gaseous PFBr2⁺, doublet, cation of: dibromofluorophosphine / ωB97X-D3(BJ) / distance between P and F 1.534 Å / center–ligand internuclear distance R(P–Br) 2.099 Å / angle between two P–Br bonds 115 deg / smallest Br–P–F bond angle 108 deg / widest Br–P–F angle 109 deg
gaseous PFBr2, name: dibromofluorophosphine / ωB97X-D3(BJ) / distance between P and F 1.585 Å / center–ligand internuclear distance R(P–Br) 2.206 Å / angle between two P–Br bonds 100 deg / bromine–phosphorus–fluorine angle 99 deg
gaseous PF3 / PBE0-D3(BJ) / distance from the central P to the ligand F atom 1.573 Å / intrinsic atomic orbital (IAO) charge of the central P atom 1.51 e / Bader charge of the central P atom 2.43 e
the second intermediate in the aqueous cleavage of the P-F bond of [PH(O)2-F]⁻ by acid hydrolysis with H3O⁺, 3 further explicit waters, etchant at 1 mol/L, associative path; at this point: adduct / B3LYP-D4/C-PCM / phosphorus–fluorine separation along the bond to the leaving group 1.753 Å
gaseous PFBr2⁻, doublet, anion of: dibromofluorophosphine / ωB97X-D3(BJ) / distance between P and F 1.602 Å / center–ligand internuclear distance R(P–Br) 2.521 Å / angle between two P–Br bonds 179 deg / bromine–phosphorus–fluorine angle 89 deg
first transition state in the aqueous cleavage of the P-F bond of [PH(O)2-F]⁻ by acid hydrolysis with H3O⁺, 3 further explicit waters, etchant at 1 mol/L, associative path; at this point: P-O forms and H transfer / B3LYP-D4/C-PCM / phosphorus–fluorine separation along the bond to the leaving group 1.724 Å / magnitude of the imaginary wavenumber 649 cm^-1 / length of the partially formed P-O bond 1.841 Å / angle between the incoming and leaving groups at the reaction center 169 deg